## CaTaVO6 in Cm
vdW-DF2 results
remark: doubtful
mean electron effective mass: 3.05 m_e